Calculated properties

[HSE06] vanadium nickel phosphide V4Ni2P3 (space group Amm2, orthorhombic): theoretical VBM–CBM gap = 0.00 eV
[HSE06] FeSeS (space group P213), (001) surface, 8.3 Å film: surface formation energy = 0.92 J m⁻²
[PBEsol] intermetallic La2Rh3PdSn2 (space group P3m1, trigonal), aluminum at the tin position (Al_Sn) (next to 3 Pd and 3 Rh), 1/8 substitution: ΔE_sub = -0.03 eV
[HSE06] barium ruthenium nickel oxide Ba3Ru2NiO9 (space group P-3m1, trigonal), manganese at the ruthenium position (Mn_Ru), 1/4 substitution (remark: not the ground state): DOS within ~0.4 eV of E_F = 0.122 states/eV per atom, spin polarization ratio near the Fermi energy = 97.20 %, total spin magnetic moment of the cell = 15 μ_B, max. atomic spin moment m_s = 2.724 μ_B
[MACE-MPA-0 (machine-learned potential)] hafnium titanium vanadium nitride HfTi5V2N4 (space group Pm, monoclinic), neutral nitrogen interstitial (N_i), pure-element reservoirs, 36-atom supercell: formation enthalpy = -2.60 eV
[r2SCAN] intermetallic VWRh6 (space group P-6m2, hexagonal), neutral nitrogen at an interstitial site (N_i), pure-element reservoirs, 24-atom supercell: formation enthalpy = 1.36 eV
[SevenNet-l3i5 (machine-learned potential)] intermetallic Nb2RhAu2 (space group Immm, orthorhombic): formation enthalpy = -0.25 eV per atom
[PBEsol] (010)-oriented In3NAsSb surface (space group Cm, monoclinic), slab thickness = 4.1 Å: IP = 5.15 eV
[r2SCAN0] Si7CGe6 (space group R3, rhombohedral): theoretical largest energy gap near the Fermi level = 1.937 eV, theoretical highest occupied to lowest unoccupied eigenvalue gap = 1.937 eV
[PBEsol] Eu2Ti2O5 (space group P4/mmm): average volume per atom = 12.4 Å^3/atom
[LDA] potassium scandium ruthenium oxide K2ScRuO6 (space group Fm-3m, cubic), barium at the potassium position (Ba_K), 1/8 substitution (remark: doubtful): ΔE_sub = -4.06 eV
[r2SCAN] Sn5Se4 (space group P21/c), (010) surface, 8.5 Å film (remark: doubtful: it includes the strain energy of another functional's geometry): surface formation energy = 0.35 J m⁻²
[PBEsol] calcium tin nitride CaSnN2 (space group R-3m, rhombohedral): directionally averaged hole effective mass (harmonic mean) = 0.475 m_0, G_H = 97.93 GPa, Young's modulus (Voigt–Reuss–Hill average) = 242.1 GPa, elastic stiffness c11 = 301.3 GPa, elastic stiffness c12 = 97.31 GPa
[PET-MAD-S 1.6 (machine-learned potential)] intermetallic Ba2Ir3AgSn4 (space group P-4m2, tetragonal), neutral vacant barium site (Va_Ba), pure-element reservoirs, 30-atom supercell: formation enthalpy = 3.73 eV
[LDA] beryllium zinc selenide BeZn3Se4 (space group P-43m, cubic), tellurium at the selenium position (Te_Se), 1/16 substitution (remark: doubtful: it includes the strain energy of another functional's geometry): ΔE_sub = 0.80 eV
[r2SCAN+SOC] intermetallic CaPd6Cu6 (space group C2/m, monoclinic), neutral vacant copper site (Va_Cu) (site 2 of 2), periodic cell with 26 atoms: DOS within ~0.4 eV of E_F = 0.419 states/eV per atom